DFT results

formula	space group	system	method	harmonic mean of the directional hole effective masses [mₑ]	E_strained − E_unstrained [meV per atom]	direction-averaged in-plane stress σ_ip (positive for tension) [GPa]
KLaZr2O6	I-42m	+4.5% biaxial strain in the (100) plane, other dimensions held	DFT-PBEsol	1.450	60.55	14.46